First-principles data

When MgHfNi₄ [#216] is calculated with LAK, the density of states within about 0.2 eV of the Fermi level is 0.685 states/eV per atom.

We ran r2SCAN+rVV10 on cubic KCdF₃ and found that its median energy of the optical transitions is 14.23 eV.

We ran PBEsol+D3(BJ) on GaAlS3 [Cmc21] (-0.75% biaxial strain in the (010) plane) and found that its theoretical smallest direct gap is 2.668 eV.

When Hf₃TiN₂ [#38] (ε_biax = -0.5% in the (001) plane) is calculated with OFR2, the density of states within about 0.2 eV of the Fermi level is 0.433 states/eV per atom.